DFT results

formula	symmetry	case	functional	remark	defect formation enthalpy ΔH_f [eV]
trigonal InAl3PAs3	P3m1	neutral As vacancy (site 2 of 3), 32-atom supercell, referenced to the pure elements	r2SCAN meta-GGA	-	4.4
trigonal Zn2Al3	P-3m1	neutral Zn on the Al site (next to 6 Al and 6 Zn), Al-rich limit, 35-atom supercell	r2SCAN meta-GGA	-	0.0
cubic perovskite CsCdCl3	-	neutral Cd vacancy, 40-atom supercell, referenced to the pure elements	GGA-PBEsol	-	4.6
Hf3ZrC2Te2	P3m1	neutral N interstitial, 32-atom cell, from the pure elements	PET-MAD-S 1.6 (machine-learned potential)	-	0.6
orthorhombic SnGe11	C222	neutral Ge vacancy (site 1 of 5), Sn-rich limit, 24-atom supercell	HSE06 hybrid DFT	doubtful: it includes the strain energy of another functional's geometry	2.9
monoclinic TaMo10	C2/m	neutral Mo vacancy (site 4 of 5), Ta-rich limit, 33-atom supercell	MACE-MPA-0 (machine-learned potential)	-	3.1
Ta4Al5	I4/mmm	neutral Al vacancy (next to 8 Al and 4 Ta), 27-atom cell, Ta-rich	PET-OMat-S (machine-learned potential)	-	1.6
orthorhombic V15Co	Cmmm	neutral vanadium vacancy (site 2 of 7), Co-rich limit, 32-atom supercell	r2SCAN+rVV10	-	3.1